DFT results

Within r2SCANh, Lu₁₅MgTi₇SbO₄₀ [P1, No. 1] is found to have a theoretical band gap of 4.03 eV.
MgZnAl₄O₈ [R3m, No. 160] was studied in an optimally tuned hybrid with spin-orbit coupling, where its theoretical band gap equals 7.43 eV.
RbNdMo2O8 [Pbcn] was studied in r2SCAN+rVV10 (remark: 4f levels left out), where its theoretical band gap equals 4.04 eV.
Within HSE06, Cs₃Li₂CuSeS₂ [Pmma, No. 51] is found to have a theoretical band gap of 2.90 eV.